Computed values

Within DFT (r2SCAN), RbSr2NbO5 [Immm] is found to have a mean Bader basin volume (Rb) of 24.5 Å³, a mean Bader basin volume (Sr) of 17.2 Å³, a mean Bader basin volume (Nb) of 8.9 Å³ and a mean Bader basin volume (O) of 15.4 Å³.

Within r²SCAN+rVV10, AgSb2Te3 [Immm] is found to have a mean Bader charge (Ag) of 0.20 e, a mean Bader charge (Sb) of 0.43 e and a mean Bader charge (Te) of -0.35 e.